With DFT-LDA, we obtain for orthorhombic La$_{3}$LuS$_{4}$ (Cmmm) a density of states N(E) averaged over approximately E$_{F}$ ± 0.2 eV of 0.476 states/eV per atom. Calculations on pyrite-type MgO$_{2}$ ((001) in-plane biaxial strain of -1.5%) with optB88-vdW yield a frequency of the lowest Γ-point optical mode (negative values denote imaginary frequencies) of 218.3 cm-1. With GGA-PBEsol, we obtain for triclinic Li$_{2}$MgSiSe$_{3}$S (P1) (at the lattice parameters of Li$_{2}$MgGeSe$_{3}$S) a static dielectric constant κ of 7.5. With r²SCAN, we obtain for monoclinic AuPO$_{4}$ (C2/c) a static dielectric constant κ of 5.8. With vdW-DF2, we obtain for Pb2Sn2Se3Te (Cm) (remark: doubtful) an electron effective mass of 0.19 m0. With r²SCAN, we obtain for Heusler Co$_{2}$MnGa (Fm$\bar{3}$m) ((111) in-plane biaxial strain of +2%) an atomic volume of 11.8 Å³/atom. With MACE-MPA-0 (machine-learned potential), we obtain for cubic Mg$_{6}$ZrO$_{8}$ (Fm$\bar{3}$m) a polycrystalline longitudinal elastic wave velocity v$_{l}$ of 8.033 km/s, a S-wave velocity of the polycrystalline material of 4.793 km/s and a Debye temperature (elastic) of 712.4 K. With HSE, we obtain for orthorhombic V$_{5}$Ge (Cmmm) (P = 5 GPa) a computed bandgap energy of 0.00 eV.